Computed values

1. ordered Zr0.5Ti0.5Si (P21/m, #11): MACE-MPA-0 (machine-learned potential) bulk modulus 150 GPa